First-principles data

Task: estimate the DFT (LDA) result for perovskite-type CaTiO3 ((110) film at +2% biaxial strain, space group Pna21) (remark: not checked against measurements).
Answer: strain energy with respect to the stress-free structure 31.1 meV per formula unit and average in-plane stress σ_avg (> 0 for tension) 4.8 GPa

Q: What does DD-r²SCAN give for a vacancy of Zn in InGaZnO4 in P2/m (with its cations ordered, net spin 1 μB at charge -1 and 0 μB at charge -2) (remark: one charge is never the lowest (negative U))?
A: The mass-weighted displacement ΔQ between charge states -1 and -2 is 2.74 amu^½ Å and the peak atomic displacement for the -1/-2 charge-state pair is 0.12 Å.

Q: What does r²SCAN ΔSCF on r²SCAN+rVV10 geometries give for an N atom (in C6H19GaN3; bonded to 2 C and Ga) of reacted Ga(NMe2)3 (turned into C6H19GaN3 (with H from the slab, on O)) on OH-terminated α-cristobalite SiO2(101) bearing 4.9 single Si–OH groups per square nanometer (surface coverage 0.61 nm⁻²) (remark: its lab check passed, but had no case like this; other products may be lower)?
A: The BE(N 1s) relative to E_vac of the surface prior to adsorption (single-line experimental calibration) is 403.54 eV.

Task: estimate the CCSD(T)//ωB97X-D3(BJ) result for the gas-phase abstraction pathway from SiHCl3 + OH to SiCl3 + H2O.
Answer: enthalpy of reaction at 298 K -105.9 kJ/mol

Q: What does PBEsol on rescaled r²SCAN geometries give for a free-standing 0.72 nm thick (110) film of Al3Sc in Pm-3m (5 atomic layers, both faces Al-terminated, with 4.2 Cl atoms/nm² adsorbed in an ordered layer on the top face, 300 K, current along [1-10]) (remark: not checked against measurements)?
A: The ballistic-limit G/W is 4.64 G₀/nm, the Sharvin conductance per unit cross section G_Sh/A is 0.499 ×10¹⁵ S/m², the bulk-normalized ballistic conductance per area is 0.867, the (σ/τ)/(σ/τ)_bulk at equal constant τ is 0.574 and the ballistic conductance relative to the clean film along the same crystal direction is 0.757.

Task: estimate the DD-PBE0 result for an O vacancy in amorphous In2O3 (mean over sites) (remark: a learned potential made the glass; may be too deep; leaves out levels buried in the valence band, so may be too shallow; some of its traps are shallow in r2SCAN, and may ionise in a larger cell).
Answer: position of the filled Kohn-Sham defect state relative to the CBM, q = 0 -1.23 eV

Task: estimate the r²SCAN-D4/SMD//B3LYP-D4 result for the cleavage of the Si–N bond of the silicon nitride cluster model Si(OH)2F-NHSiH3 by H3PO4 in aqueous solution (3 additional explicit water molecules, 1 M etchant, associative mechanism) (remark: this method missed its lab check).
Answer: G_rel of the reactant complex (RC) at 25 °C, with the infinitely separated reactants set to zero 7.5 kJ/mol, ΔG of TS1 for Si-O bond formation at 25 °C with respect to the separate reactants 26.4 kJ/mol, G_rel of the 1st intermediate (adduct, T = 25 °C, referenced to separated reactants) 13.9 kJ/mol, Gibbs free energy of the second transition state (H transfer) relative to the separated reactants at 25 °C 21.3 kJ/mol, G(INT2, adduct) − G(separated reactants) at 25 °C -5.5 kJ/mol and ΔG(TS3, Si–N cleavage) vs. separated reactants at 25 °C 13.1 kJ/mol

Q: What does PBE0-D3(BJ) give for the gas-phase reaction ZnMeI → ZnI + Me?
A: The R(Zn-C_LG) in the reactant, LG = leaving group is 1.920 Å, the Wiberg-Mayer bond order to the leaving group (total) is 0.62, the relaxed bond stiffness (inverse compliance) of the bond being cleaved is 233 N/m, the q_Bader(LG), reactant (LG = leaving group) is -0.33 e and the ΔE_elec for dissociation into unrelaxed fragments is 337 kJ/mol.

Q: What does PBEsol on HSE06 geometries give for the carbon–vacancy complex (CO–VO) in monoclinic zirconium dioxide in P21/c, No. 14 (charge -1, spin 1/2, on the O site with 4 Zr at a mean 2.21 Å and the O site with 3 Zr at a mean 2.09 Å, about C1 symmetry, nucleus: Zr with 6 O at 2.10 to 2.30 Å and 1 C at 2.19 Å, 6.19 Å from the atom with the most spin) (remark: hardly checked against measurements for such a metal; much of the isotropic part may be the PAW potential's error; the isotropic part is numerically unsure by about 3 MHz; the orbital term is left out, and may be large; the isotropic part lacks core polarization)?
A: The ⁹¹Zr isotropic hyperfine coupling constant is -13.1 MHz.

Task: estimate the RPBE//rev-vdW-DF2 result for the elementary step CH2NH* → CH2* + NH* on Al-terminated γ-phase TiAl(110).
Answer: activation energy from the adsorbed reactant 0.71 eV and E_a,app (from the gas-phase reactant) 0.00 eV

Q: What does rev-vdW-DF2//r²SCAN+rVV10 give for the reaction Si-H* + SiMe3(NMe2) → Si-NMe2* + SiHMe3 (SiMe3(NMe2) = (dimethylamino)trimethylsilane) on Si0.5Ge0.5(100)-(2×1):H (1 H per dimer atom) (1.22 nm² of surface per supercell) (remark: not checked against measurements; one random arrangement of the alloy)?
A: The reaction energy to the adsorbed products, relative to the separated reactants is -0.38 eV, the reaction energy from the separated reactants to the separated products is -0.12 eV and the reaction energy for desorption of the gaseous product is 0.26 eV.

Q: What does rev-vdW-DF2 give for a double sulfur vacancy on neighbouring sites of one atomic plane in unsupported monolayer GaS (remark: such values missed their lab check)?
A: The (+1/+2) defect level above the top of the valence band is -0.37 eV, the (+1/+2) defect level below the bottom of the conduction band is 2.80 eV, the ε(+2/+1) vs. vacuum is -6.82 eV, the (0/+1) defect level above the top of the valence band is 0.18 eV, the (0/+1) defect level below the bottom of the conduction band is 2.25 eV and the ε(+1/0) vs. vacuum is -6.27 eV.

Q: What does r²SCAN+rVV10//rev-vdW-DF2 give for the elementary step HN(CH3)2* + * → CH3NHCH2* + H* on Co(0001) (remark: the same calculation in rev-vdW-DF2 missed its lab check)?
A: The activation energy from the adsorbed reactant is 0.96 eV and the E_a,app (from the gas-phase reactant) is -0.28 eV.

Q: What does DFT (r2SCAN) give for a Zn atom (bonded to 5 O; 2.52 Å from the defect) at interstitial H (charge -1; as a hydroxyl; nearest metals Zn at 2.4 Å, Zn at 2.5 Å, In at 2.6 Å, In at 2.6 Å and In at 3.1 Å) in amorphous In-Ga-Zn oxide (In:Ga:Zn = 5:1:6) (remark: such values missed their lab check; a learned potential made the glass; it may ionize in a larger cell; metals trap two of the electrons, and in HSE06 such forms are almost never as stable as charge +1; includes a lasting rearrangement of the glass)?
A: The ⁶⁷Zn NMR quadrupolar coupling parameter C_Q is -14.1 MHz and the asymmetry parameter η of the electric field gradient tensor is 0.41.

Q: What does r²SCAN+rVV10 give for the ligand transfer F* + Ga(CH3)3 → CH3* + GaF(CH3)2, which hands CH3 to a top Hf atom (originally bonded to 5 F and 3 O) on fluorinated m-HfO2(-111) with 18.3 F/nm² (periodic surface cell, 1.31 nm² in area) (remark: the starting site has a lower form; the surface is metastable, as it has a lower form)?
A: The change in zero-point energy from the adsorbed state to the transition state is 0.04 eV, the ΔZPE‡ (separated reactants → TS) is 0.08 eV, the ZPVE correction to the adsorption energy before reaction is 0.04 eV and the ZPE(separated products) − ZPE(separated reactants) is 0.01 eV.

Q: What does r²SCAN+rVV10 give for clean TiC(100) with adsorbed SiCl4 (molecular adsorption, coverage 0.82 nm⁻²) (remark: this method missed its lab check)?
A: The ΔE_ads (negative means binding) is -1.64 eV.

Task: estimate the DFT (LDA) result for ZrO2 in the tetragonal P42/nmc structure with Ca replacing 3.12% of the cations, charge-balanced by vacancies on 1.56% of the O sites (on a (001) polar-phase template at -3% epitaxial strain, in its own energetically favored orientation, one Zr31CaO63 quasirandom configuration) (remark: the same calculation in r2SCAN+rVV10 missed its lab check).
Answer: average clamped static dielectric constant 32.7, zero-frequency relative permittivity along the film normal at constant strain, with the tetrad axis parallel to the normal 20.9, smallest principal component of the clamped static dielectric tensor 20.9, middle eigenvalue of the static dielectric tensor at fixed strain 35.9 and largest principal low-frequency dielectric constant, clamped (fixed strain) 41.3

Q: What does RPBE//rev-vdW-DF2 give for Cp adsorbed on Ir(211) (remark: the same calculation in rev-vdW-DF2 missed its lab check)?
A: The E_f (vs. CH4(g), H2(g)) is 4.92 eV.

Task: estimate the DFT (LDA) result for wurtzite Al0.75Sc0.25N containing 2.08 at.% boron relative to total cations (zero pressure, one Al35Sc12BN48 SQS) (remark: not checked against measurements).
Answer: cell length a 3.194 Å and c-axis lattice constant 4.917 Å

Task: estimate the r²SCAN+rVV10 result for the reaction Si-O + H2 → Si-H + H-O of one molecule with one Si-O bond in amorphous organosilicate dielectric (SiCOH) containing one -CH3 group per silicon atom (simulated as Si22C22O33H66) (arithmetic mean across 3 typical bonds) (remark: this method missed its lab check on reaction energies; the glass is a bond-switching model).
Answer: ΔE_r with respect to the isolated gas molecule and the empty glass host (exothermic if < 0) 1.22 eV

Q: What does RPBE//r²SCAN+rVV10 give for the reaction Ni(acac)* + Cl* → NiCl(acac)(g) at the added Ni atom (originally bonded to 4 Cl) on NiCl2(10-14) with one added NiCl2 unit (1.44 nm² cell) (remark: not checked against measurements)?
A: The desorption energy of the etching product is 0.28 eV.

Q: What does LAK on r²SCAN geometries give for As-doped 3C-SiC (F-43m) with 3.7% of the C sites substituted (1.8×10²¹ cm⁻³) (neutral dopants in a periodic supercell, undoped r2SCAN lattice parameters, without SOC) (remark: not checked against measurements)?
A: The shift caused by doping in the lowest of the levels split from the top of the valence band is -0.504 eV, the spectral weight (SW) of the lowest of the levels split from the top of the valence band is 17 %, the doping-induced shift of the second-lowest VBM-derived level is 0.131 eV and the spectral weight (SW) of the second lowest of the levels split from the top of the valence band is 81 %.

Q: What does rev-vdW-DF2 give for atomic H adsorbed on Ru(0001) precovered with 1.3 (Cp) per nm² (1.59 nm² cell) (remark: this method missed its lab check on clean surfaces)?
A: The ΔE_f (vs. H2(g)) is -0.61 eV.

Task: estimate the rev-vdW-DF2//r²SCAN+rVV10 result for an inhibitor layer of CF3COOH (bound by CF3COOH → C2O2F3* + ½ H2) on bare Cu(111) surface (1.48 nm² of surface per supercell) (remark: r2SCAN+rVV10 missed its lab check on layers' densities and losses).
Answer: saturation coverage θ_sat (filled until no sites remain or further molecules gain over 0.5 eV less than the first) 6.1 molecules per nm²

Q: What does r²SCAN+rVV10 give for an inhibitor layer of butyltrihydroxysilane (bound by Si(nBu)(OH)3 → SiC4H11O3* + ½ H2) on bare W(110) (1.48 nm² cell, 0.7 molecules per nm²)?
A: The covered area fraction (van der Waals spheres) is 0.28, the diameter of the largest opening between the molecules is 7.9 Å and the average adsorbate height above the surface (to the top atom of each molecule) is 5.2 Å.

Task: estimate the dielectric-dependent range-separated hybrid r²SCAN result for yttrium adatom on free-standing single-layer 1T-SnS2 (remark: a shallow level, mostly set by the cell's size; depends on the cell's size; such values missed their lab check).
Answer: (0/+1) defect level above the top of the valence band 2.70 eV, (0/+1) defect level below the bottom of the conduction band 0.89 eV and ε(+1/0) vs. vacuum -5.33 eV

Task: estimate the ωB97M-V/SMD//B3LYP-D4 result for the aqueous cleavage of the Sn-O bond of Sn(CH3)(OH)2-OSn(OH)2CH3 (a cluster model of a tin-oxo resist) by two HF (3 further explicit waters, etchant at 1 mol/L, its parts already together, a path on which the metal first binds the new group) (remark: this method missed its lab check; includes the metal's uptake of water; the metal may hold too few waters; forms with a further bridge, which can be much lower, were left out).
Answer: G_rel of the reactant complex (RC) at 25 °C, with the infinitely separated reactants set to zero -27.4 kJ/mol, ΔG of TS1 for Sn-F bond formation at 25 °C with respect to the separate reactants 6.8 kJ/mol, Gibbs energy change at 25 °C from the separated reactants to the first intermediate (bond uncleaved, metal bearing a new group other than water) -23.6 kJ/mol, G_rel of intermediate 2 after coordination of a new non-water ligand to the metal and before bond cleavage (25 °C, reference: separated reactants) -48.0 kJ/mol, Gibbs free energy of the third intermediate (bond intact, new non-water ligand on the metal) relative to the separated reactants at 25 °C -73.0 kJ/mol and ΔG‡ of TS4 measured from the separated reactants at 25 °C (step with 3 H transfers) -41.6 kJ/mol

Q: What does DFT-PBEsol give for SrTiO3 perovskite (1 Sc replacing Ti, 1 H interstitial, 4-f.u. cell) (lowest-energy config. found, stress = 0, SG P1, pseudocubic a ≤ b ≤ c) (remark: not checked against measurements)?
A: The a-axis length is 3.849 Å, the b is 3.929 Å, the c lattice parameter is 4.057 Å, the V/f.u. is 61.33 Å3, the average bond angle at anions shared by neighboring octahedra is 166.2 deg and the maximum deviation of the cell angles from 90° is 0.2 deg.

Task: estimate the optB88-vdW on rev-vdW-DF2 geometries result for an ordered monolayer of the phosphonic acid C10H6F17O3P (R-PO(OH)2 → RPO3* + H2, R = 1H,1H,2H,2H-perfluorodecyl) on bare (100)-oriented TiN surface (3.74 molecules per square nanometre, with 2 in the computational cell) (remark: not checked against measurements).
Answer: reaction energy per molecule relative to the uncoated surface and gas-phase molecules (negative = favorable) -4.36 eV

Task: estimate the r²SCAN + SOC result for YAu2Si2 (yttrium gold silicide) in I4/mmm, No. 139 (remark: not checked against measurements).
Answer: total Fermi surface area, summed over both spins 17.4 Å⁻², mean Fermi velocity v_F 8.55 ×10⁵ m/s and density of states at the Fermi level 0.251 states/(eV atom)

Q: What does r²SCAN+rVV10 give for a free-standing (010) film of 8 cation layers cut from polar orthorhombic (Pca21) Hf0.5Zr0.5O2 (polar axis c, Hf and Zr in alternate planes, in-plane lattice relaxed, with areas as cut, bare) (remark: not checked against measurements)?
A: The ratio of mid-film to bulk polar displacement along the bulk polar direction is 104 %, the in-plane cation–anion polar displacement magnitude δ_∥ at the film center is 0.300 Å and the out-of-plane polar displacement of cations relative to anions at the film centre (magnitude) is 0.000 Å.

Task: estimate the DFT (r2SCAN) result for an O atom (bonded to 2 In, 1 Ga and 1 Zn; 3.94 Å from the defect) at an O vacancy (charge 0; the missing O was bonded to 1 In, 1 Ga and 2 Zn; nearest metals Zn at 1.6 Å, Zn at 1.7 Å, In at 2.1 Å, Ga at 2.9 Å and Ga at 3.7 Å) in amorphous 1:1:2 indium-gallium-zinc oxide (remark: not checked against measurements; a learned potential made the glass; includes a lasting rearrangement of the glass; with the core hole its sign may differ).
Answer: initial-state O 1s core-level binding energy shift relative to the O average in the defect-free film 0.18 eV and ΔE_B(O 1s, initial state) with respect to the same site in the defect-free cell -0.01 eV